Computed values

Calculations on Y4GaSe2S [P2/m] with r2SCAN yield a ρλ figure of merit along the worst transport axis of 25.5 ×10⁻¹⁶ Ω m².